At the r²SCAN+rVV10 level, orthorhombic Fr2 P2 Pt1 (Cmcm) shows a computed direct gap E$_{g}$^dir of 1.15 eV, a computed E$_{gap}$ with SO coupling of 0.91 eV and a computed SOC-corrected minimum direct gap of 1.13 eV.
According to HSE, trigonal K1 O6 Sb1 Te1 (P312) has a computed direct gap E$_{g}$^dir of 4.76 eV, a computed E$_{gap}$ with SO coupling of 4.61 eV and a computed SOC-corrected minimum direct gap of 4.76 eV.